DFT results

monoclinic OsAs$_{2}$Se (#14) (temperature: 300, doping: 20) was studied in a constant relaxation time in r²SCAN with spin-orbit coupling, where its Seebeck coefficient with 10²⁰ electrons per cm³ at 300 K from the bands alone equals -59 μV/K and its Seebeck coefficient with 10²⁰ holes per cm³ at 300 K from the bands alone equals 50 μV/K.
monoclinic BiBa$_{3}$O$_{5}$ (#5) (temperature: 300, doping: 20) was studied in a constant relaxation time in r²SCAN with spin-orbit coupling, where its Seebeck coefficient with 10²⁰ electrons per cm³ at 300 K from the bands alone equals -61 μV/K and its Seebeck coefficient with 10²⁰ holes per cm³ at 300 K from the bands alone equals 152 μV/K.